Simulation summary

Within LDA, Pca2₁ HfO2 ((011)-oriented layer strained biaxially by 0%, whole-crystal polarization flip by way of the tetragonal polymorph) (remark: the same calculation in r2SCAN+rVV10 missed its lab check; real films switch at far lower fields) is found to have an ideal coercive field from the steepest point of the switching energy profile, forward of 19.8 MV/cm and an ideal coercive field from the steepest point of the switching energy profile, backward of 19.0 MV/cm.
wurtzite AlN doped with 4.17% B on the cation sites (+3% biaxially strained (0001) film, disorder represented by a single Al46B2N48 SQS, concerted polarization flip through the flat-layered hexagonal structure) was studied in PBEsol (remark: the same calculation in r2SCAN+rVV10 missed its lab check; real films switch at far lower fields), where its ideal coercive field from the steepest point of the switching energy profile, forward equals 22.9 MV/cm and its ideal coercive field from the steepest point of the switching energy profile, backward equals 22.9 MV/cm.